crystal	symmetry	case	functional	remark	result
β-silicon nitride	-	B–P complex (B<sub>Si</sub>–P<sub>Si</sub>), charge 0, C1 symmetry, atom: the defect's B, with 4 N as neighbours	DFT (r2SCAN)	-	largest principal self-force constant with all other atoms frozen 21.9 eV/Å²; self-force constant along the middle principal axis with the rest of the lattice frozen 21.4 eV/Å²; on-site force constant along the softest direction (all other atoms fixed) 13.5 eV/Å²
c-silicon	-	N at an interstitial site, charge -1, C2 symmetry, atom: the defect's N, with 2 Si as neighbours	DFT (r2SCAN)	-	largest principal self-force constant with all other atoms frozen 61.9 eV/Å²; self-force constant along the middle principal axis with the rest of the lattice frozen 6.31 eV/Å²; on-site force constant along the softest direction (all other atoms fixed) 0.73 eV/Å²
monoclinic HfO2	P21/c	interstitial H, charge +1, C1 symmetry, atom: the defect's H, with 1 O and 1 Hf as neighbours	DFT (r2SCAN)	-	largest principal self-force constant with all other atoms frozen 42.5 eV/Å²; self-force constant along the middle principal axis with the rest of the lattice frozen 3.16 eV/Å²; on-site force constant along the softest direction (all other atoms fixed) 2.09 eV/Å²; decrease in harmonic zero-point energy on replacing hydrogen with deuterium 89 meV
4H-silicon carbide	-	F–Ti complex (F<sub>C</sub>–Ti<sub>Si</sub>), 4H polytype, charge -1, C1 symmetry, atom: the defect's F, with 1 Si and 1 Ti as neighbours	DFT (r2SCAN)	-	largest principal self-force constant with all other atoms frozen 39.4 eV/Å²; self-force constant along the middle principal axis with the rest of the lattice frozen 3.68 eV/Å²; on-site force constant along the softest direction (all other atoms fixed) 3.45 eV/Å²
alpha-quartz silica	P3<sub>2</sub>21, #154	B–C complex (B<sub>Si</sub>–C<sub>O</sub>), charge 0, C1 symmetry, atom: the defect's C, with 1 O, 1 B and 1 Si as neighbours	DFT (r2SCAN)	-	largest principal self-force constant with all other atoms frozen 41.5 eV/Å²; self-force constant along the middle principal axis with the rest of the lattice frozen 36.7 eV/Å²; on-site force constant along the softest direction (all other atoms fixed) 8.19 eV/Å²
zinc blende ZnSe	-	H at an interstitial site, charge +1, C3v symmetry, atom: the defect's H, with 1 Se as neighbours	DFT (r2SCAN)	-	largest principal self-force constant with all other atoms frozen 19.7 eV/Å²; self-force constant along the middle principal axis with the rest of the lattice frozen 0.44 eV/Å²; on-site force constant along the softest direction (all other atoms fixed) 0.43 eV/Å²; decrease in harmonic zero-point energy on replacing hydrogen with deuterium 54 meV
ordered Hf<sub>0.5</sub>Zr<sub>0.5</sub>O<sub>2</sub>	Pc, #7	N at an interstitial site, polar orthorhombic phase, Hf and Zr in alternate (001) planes, charge +3, C1 symmetry, atom: the defect's N, with 3 O, 2 Hf and 1 Zr as neighbours	DFT (r2SCAN)	-	largest principal self-force constant with all other atoms frozen 43.8 eV/Å²; self-force constant along the middle principal axis with the rest of the lattice frozen 23.3 eV/Å²; on-site force constant along the softest direction (all other atoms fixed) 20.4 eV/Å²
alpha-Al2O3	R-3c	C on Al's site next to interstitial O, charge +1, C1 symmetry, atom: the defect's O, with 1 C and 1 O as neighbours	DFT (r2SCAN)	-	largest principal self-force constant with all other atoms frozen 35.3 eV/Å²; self-force constant along the middle principal axis with the rest of the lattice frozen 25.2 eV/Å²; on-site force constant along the softest direction (all other atoms fixed) 8.77 eV/Å²
disilicon dinitride oxide (Si<sub>2</sub>N<sub>2</sub>O)	Cmc2<sub>1</sub>, #36	substitutional F on the O site, charge +1, Cs symmetry, atom: the defect's F, with 2 Si as neighbours	DFT (r2SCAN)	-	largest principal self-force constant with all other atoms frozen 14.9 eV/Å²; self-force constant along the middle principal axis with the rest of the lattice frozen 5.18 eV/Å²; on-site force constant along the softest direction (all other atoms fixed) 3.80 eV/Å²
zinc blende Si<sub>0.5</sub>Ge<sub>0.5</sub>	F-43m, #216	H–O complex (H<sub>i</sub>–O<sub>i</sub>), an ordered alloy, charge -1, Cs symmetry, atom: the defect's H, with 1 Si as neighbours	DFT (r2SCAN)	-	largest principal self-force constant with all other atoms frozen 8.31 eV/Å²; self-force constant along the middle principal axis with the rest of the lattice frozen 3.06 eV/Å²; on-site force constant along the softest direction (all other atoms fixed) 2.24 eV/Å²; decrease in harmonic zero-point energy on replacing hydrogen with deuterium 57 meV
m-zirconia	-	Hf–O complex (Hf<sub>Zr</sub>–O<sub>i</sub>), charge +2, C1 symmetry, atom: the defect's O, with 2 O and 2 Zr as neighbours	DFT (r2SCAN)	-	largest principal self-force constant with all other atoms frozen 24.1 eV/Å²; self-force constant along the middle principal axis with the rest of the lattice frozen 14.6 eV/Å²; on-site force constant along the softest direction (all other atoms fixed) 6.94 eV/Å²
IGZO (InGaZnO<sub>4</sub>)	P2/m, #10	Li–Si complex (Li<sub>Zn</sub>–Si<sub>Ga</sub>), Ga and Zn ordered in rows, charge 0, C1 symmetry, atom: the defect's Si, with 4 O as neighbours	DFT (r2SCAN)	-	largest principal self-force constant with all other atoms frozen 45.2 eV/Å²; self-force constant along the middle principal axis with the rest of the lattice frozen 42.1 eV/Å²; on-site force constant along the softest direction (all other atoms fixed) 28.1 eV/Å²
w-aluminum nitride	-	B–H complex (B<sub>Al</sub>–H<sub>i</sub>), charge -1, Cs symmetry, atom: the defect's B, with 1 H and 3 N as neighbours	DFT (r2SCAN)	-	largest principal self-force constant with all other atoms frozen 29.6 eV/Å²; self-force constant along the middle principal axis with the rest of the lattice frozen 17.4 eV/Å²; on-site force constant along the softest direction (all other atoms fixed) 17.2 eV/Å²
β-gallium oxide	C2/m, #12	Si–H complex (Si<sub>Ga</sub>–H<sub>i</sub>), charge 0, at a 4-fold site of Ga, C1 symmetry, atom: the defect's Si, with 1 H and 4 O as neighbours	DFT (r2SCAN)	-	largest principal self-force constant with all other atoms frozen 35.8 eV/Å²; self-force constant along the middle principal axis with the rest of the lattice frozen 32.9 eV/Å²; on-site force constant along the softest direction (all other atoms fixed) 29.6 eV/Å²
cubic boron arsenide	-	H–H complex (H<sub>i</sub>–H<sub>i</sub>), charge 0, C3v symmetry, atom: the defect's H nearest to B, with 1 B as neighbours	DFT (r2SCAN)	the cell may be too small	largest principal self-force constant with all other atoms frozen 23.7 eV/Å²; self-force constant along the middle principal axis with the rest of the lattice frozen 4.75 eV/Å²; on-site force constant along the softest direction (all other atoms fixed) 4.74 eV/Å²; decrease in harmonic zero-point energy on replacing hydrogen with deuterium 85 meV
hexagonal gallium nitride	-	Si–N complex (Si<sub>Ga</sub>–N<sub>i</sub>), charge 0, Cs symmetry, atom: the defect's Si, with 4 N as neighbours	DFT (r2SCAN)	-	largest principal self-force constant with all other atoms frozen 43.9 eV/Å²; self-force constant along the middle principal axis with the rest of the lattice frozen 30.5 eV/Å²; on-site force constant along the softest direction (all other atoms fixed) 26.6 eV/Å²
C	Fd-3m	N on C's site next to S on C's site, charge +1, C3v symmetry, atom: the defect's N, with 3 C as neighbours	DFT (r2SCAN)	-	largest principal self-force constant with all other atoms frozen 53.8 eV/Å²; self-force constant along the middle principal axis with the rest of the lattice frozen 51.8 eV/Å²; on-site force constant along the softest direction (all other atoms fixed) 29.9 eV/Å²
zircon-type hafnium silicate	-	B–F complex (B<sub>Si</sub>–F<sub>O</sub>), charge 0, Cs symmetry, atom: the defect's B, with 3 O as neighbours	DFT (r2SCAN)	-	largest principal self-force constant with all other atoms frozen 46.5 eV/Å²; self-force constant along the middle principal axis with the rest of the lattice frozen 37.4 eV/Å²; on-site force constant along the softest direction (all other atoms fixed) 14.9 eV/Å²
bixbyite indium oxide	-	Zr–O complex (Zr<sub>In</sub>–O<sub>i</sub>), charge +1, C1 symmetry, atom: the defect's O, with 1 O, 1 Zr and 1 In as neighbours	DFT (r2SCAN)	-	largest principal self-force constant with all other atoms frozen 29.8 eV/Å²; self-force constant along the middle principal axis with the rest of the lattice frozen 16.2 eV/Å²; on-site force constant along the softest direction (all other atoms fixed) 3.49 eV/Å²
germanium-I	-	B–Sn complex (B<sub>Ge</sub>–Sn<sub>Ge</sub>), at the measured lattice, charge -1, C3v symmetry, atom: the defect's B, with 3 Ge and 1 Sn as neighbours	DFT (r2SCAN)	-	largest principal self-force constant with all other atoms frozen 11.5 eV/Å²; self-force constant along the middle principal axis with the rest of the lattice frozen 11.5 eV/Å²; on-site force constant along the softest direction (all other atoms fixed) 11.2 eV/Å²
zinc blende indium phosphide	-	H at an interstitial site, charge +1, C3v symmetry, atom: the defect's H, with 1 P and 1 In as neighbours	DFT (r2SCAN)	further local modes may be missing	largest principal self-force constant with all other atoms frozen 20.0 eV/Å²; self-force constant along the middle principal axis with the rest of the lattice frozen 0.56 eV/Å²; on-site force constant along the softest direction (all other atoms fixed) 0.54 eV/Å²; decrease in harmonic zero-point energy on replacing hydrogen with deuterium 55 meV
B4 zinc oxide	-	N–vacancy complex (N<sub>O</sub>–V<sub>O</sub>), charge -1, Cs symmetry, atom: the defect's N, with 4 Zn as neighbours	DFT (r2SCAN)	-	largest principal self-force constant with all other atoms frozen 18.3 eV/Å²; self-force constant along the middle principal axis with the rest of the lattice frozen 18.3 eV/Å²; on-site force constant along the softest direction (all other atoms fixed) 16.3 eV/Å²
magnesium oxide (MgO)	Fm-3m, #225	H at an interstitial site, charge +1, C3v symmetry, atom: the defect's H, with 1 O and 3 Mg as neighbours	DFT (r2SCAN)	-	largest principal self-force constant with all other atoms frozen 41.5 eV/Å²; self-force constant along the middle principal axis with the rest of the lattice frozen 4.30 eV/Å²; on-site force constant along the softest direction (all other atoms fixed) 4.28 eV/Å²; decrease in harmonic zero-point energy on replacing hydrogen with deuterium 96 meV